DFT results

rubidium lead indium chloride RbPbInCl$_6$ (space group P$\bar{3}$1c); r²SCAN+rVV10; nearest neighbours (In–Cl) 2.53 Å; nearest neighbours (Pb–Cl) 2.89 Å; nearest neighbours (Rb–Cl) 3.23 Å
copper niobium sulfide CuNbS$_3$ (space group Pnma); DFT-r2SCAN; nearest neighbours (Cu–S) 2.26 Å; nearest neighbours (Nb–S) 2.29 Å
lanthanum nickel phosphide LaNi$_5$P$_2$ (space group Immm); DFT-r2SCAN; nearest neighbours (Ni–P) 2.15 Å; nearest neighbours (La–P) 3.02 Å
Sc$_4$Ag intermetallic (space group I4/mmm); DFT-r2SCAN; nearest neighbours (Sc–Ag) 2.95 Å; nearest neighbours (Sc–Sc) 3.27 Å
zirconium ruthenium palladium antimonide Zr$_2$RuPdSb$_2$ (space group I$\bar{4}$2d); DFT-r2SCAN; nearest neighbours (Ru–Sb) 2.72 Å; nearest neighbours (Zr–Ru) 2.72 Å; nearest neighbours (Zr–Pd) 2.76 Å
C15H17FeI2N2O3 (space group P-1); r²SCAN+rVV10; nearest neighbours (N–H) 1.03 Å; nearest neighbours (H–C) 1.08 Å; nearest neighbours (C–O) 1.31 Å; nearest neighbours (N–C) 1.34 Å; nearest neighbours (C–C) 1.38 Å; nearest neighbours (Fe–O) 1.90 Å
Ti2WSi6 (space group C222); DFT-r2SCAN; nearest neighbours (Si–Si) 2.52 Å; nearest neighbours (Ti–Si) 2.55 Å; nearest neighbours (W–Si) 2.57 Å
In4 Ni1 Rh1 Sc2 (space group Amm2); DFT-r2SCAN; nearest neighbours (Ni–In) 2.62 Å; nearest neighbours (Rh–In) 2.70 Å; nearest neighbours (Sc–Ni) 2.79 Å; nearest neighbours (Sc–Rh) 2.82 Å